DFT results

At the detailed balance with unit sticking on optB88-vdW//rev-vdW-DF2 level, Al(CH$_3$CH(CH$_2$)CH$_3$)Cl$_2$ adsorbed at the Al/Ru-terminated (110) face of RuAl (remark: the same calculation in rev-vdW-DF2 missed its lab check on binding energies) shows a log₁₀ of the desorption rate coefficient in s⁻¹ at 200 °C of -8.6, a log₁₀ of the desorption rate coefficient in s⁻¹ at 300 °C of -3.9 and a log₁₀ of the desorption rate coefficient in s⁻¹ at 400 °C of -0.6. According to detailed balance with unit sticking on optB88-vdW//rev-vdW-DF2, cyclo[C(CHCH$_3$)CHCHCHCH]* on Al-terminated NiAl(100) (remark: the same calculation in rev-vdW-DF2 missed its lab check on binding energies) has a log₁₀ of the desorption rate coefficient in s⁻¹ at 200 °C of -16.7, a log₁₀ of the desorption rate coefficient in s⁻¹ at 300 °C of -10.5 and a log₁₀ of the desorption rate coefficient in s⁻¹ at 400 °C of -6.2. According to detailed balance with unit sticking on r2SCAN+rVV10//rev-vdW-DF2, atomic I adsorbed on Al-terminated Ni2Al3(10-11) (remark: the same calculation in rev-vdW-DF2 missed its lab check on binding energies) has a log₁₀ of the desorption rate coefficient in s⁻¹ at 200 °C of -22.5, a log₁₀ of the desorption rate coefficient in s⁻¹ at 300 °C of -16.1 and a log₁₀ of the desorption rate coefficient in s⁻¹ at 400 °C of -11.7. According to detailed balance with unit sticking on rev-vdW-DF2, a Si$_2$H$_6$ surface species on NiSi(010) with Ni and Si in the outermost layer (axis lengths b < a < c) (remark: this method missed its lab check on binding energies; an adsorbate has partly split) has a log₁₀ of the desorption rate coefficient in s⁻¹ at 200 °C of 1.6, a log₁₀ of the desorption rate coefficient in s⁻¹ at 300 °C of 4.3 and a log₁₀ of the desorption rate coefficient in s⁻¹ at 400 °C of 6.3. At the detailed balance with unit sticking on optB88-vdW//rev-vdW-DF2 level, CH$_3$CH$_2$CH$_2$CH$_3$/Ir(100) (remark: the same calculation in rev-vdW-DF2 missed its lab check on binding energies) shows a log₁₀ of the desorption rate coefficient in s⁻¹ at 200 °C of 8.8, a log₁₀ of the desorption rate coefficient in s⁻¹ at 300 °C of 10.0 and a log₁₀ of the desorption rate coefficient in s⁻¹ at 400 °C of 10.8. At the detailed balance with unit sticking on r2SCAN+rVV10//rev-vdW-DF2 level, the Co(acetylacetonate)3 adsorbate on the Co(0001) slab (acac: acetylacetonate) (remark: the same calculation in rev-vdW-DF2 missed its lab check on binding energies; its magnetic state may differ from rev-vdW-DF2's) shows a log₁₀ of the desorption rate coefficient in s⁻¹ at 200 °C of -15.9, a log₁₀ of the desorption rate coefficient in s⁻¹ at 300 °C of -9.4 and a log₁₀ of the desorption rate coefficient in s⁻¹ at 400 °C of -4.8. At the detailed balance with unit sticking on r2SCAN+rVV10//rev-vdW-DF2 level, ZnCl$_2$/W(110) (remark: the same calculation in rev-vdW-DF2 missed its lab check on binding energies; some starts fell apart, so it may be short-lived) shows a log₁₀ of the desorption rate coefficient in s⁻¹ at 200 °C of -10.7, a log₁₀ of the desorption rate coefficient in s⁻¹ at 300 °C of -6.2 and a log₁₀ of the desorption rate coefficient in s⁻¹ at 400 °C of -3.1. At the detailed balance with unit sticking on RPBE//rev-vdW-DF2 level, Rh(acac)(CO)$_2$/Rh(100) (acac: acetylacetonate) (remark: the same calculation in rev-vdW-DF2 missed its lab check on binding energies) shows a log₁₀ of the desorption rate coefficient in s⁻¹ at 200 °C of 5.7, a log₁₀ of the desorption rate coefficient in s⁻¹ at 300 °C of 8.2 and a log₁₀ of the desorption rate coefficient in s⁻¹ at 400 °C of 9.9.